{"formula": "Rh₃PtTe₈", "sg": "C2/m", "xc": "DFT-r2SCAN", "lattice parameter along the a axis [Å]": 10.92, "unit-cell parameter b [Å]": 7.959, "c-axis lattice parameter [Å]": 8.779}